Simulation summary

MS-PBEl gives Ba3SrNb2O9 [P-3m1, trigonal] (under uniaxial strain of +2.4% in the [11-20] direction) a harmonic mean of the directional hole effective masses of 1.855 m_0.